## β-Ga2O3 (No. 12), chlorine-nitrogen pair (Cl_O–N_O), charge state +1, total spin 1/2, O sites with CN = 3 (avg. O–Ga 1.91 Å) and CN = 3 (avg. 1.87 Å), point group ≈ C1
r2SCAN on HSE06 geometries results
spin population summed over all Cl atoms: 0.01 electrons
spin population summed over all Ga atoms: -0.02 electrons
spin population summed over all N atoms: 0.87 electrons
spin population summed over all O atoms: 0.14 electrons

## aqueous cleavage of the Si-O bond of Si(CH3)2-O in the ring Si(CH3)2O(SiH2O)2 (a cluster model of a low-k organosilicate) by HF with H3O⁺, extra explicit H2O: 3, etchant: 1 mol/L, preassociated, pathway: direct, no adduct
ωB97M-V/SMD//B3LYP-D4 results
remark: this method missed its lab check
free energy of the pre-reaction complex with respect to the isolated reactants at 25 °C: 30.8 kJ mol⁻¹
free energy of activation for Si–F bond formation with Si–O bond cleavage and 3 hydrogen transfers at 25 °C, measured from the isolated reactants: 83.9 kJ mol⁻¹
Gibbs energy ΔG of the post-reactive complex relative to the reactants at infinite separation (25 °C): 0.4 kJ mol⁻¹

## amorphous In-Ga-Zn oxide (In:Ga:Zn = 1:4:1), Ga atom (bonded to 5 O; 3.29 Å from the defect) at interstitial H (charge -1; as H on metal; nearest metals In at 1.8 Å, In at 3.0 Å, Ga at 3.1 Å, Ga at 3.2 Å and Ga at 3.2 Å)
r2SCAN meta-GGA results
remark: such values missed their lab check; a learned potential made the glass; usually not the lowest form at this charge; includes a lasting rearrangement of the glass
C_Q(⁷¹Ga): -9.3 MHz
η (EFG): 0.63

## short-circuited TiN(111)/Pca2_1-ZrO2(001)/TiN(111) heterostructure with each electrode terminated by its Ti plane, 8 cation planes thick, rock-salt TiN strained to fit the film, abrupt single-domain model, polarization counted from cubic fluorite, with 1 O added for each outermost cation at its top interface, polarized toward the top interface
spin-polarized r2SCAN+rVV10 on geometries relaxed without spin results
remark: the same calculation in HSE06 missed its lab check
Φn (P pointing away from the interface): 0.97 eV
n-type SBH (polarization into the interface): 1.17 eV
hole Schottky barrier height with polarization pointing away from the interface: 3.48 eV
depth of the valence-band maximum below the electrode Fermi level (P toward the interface): 3.29 eV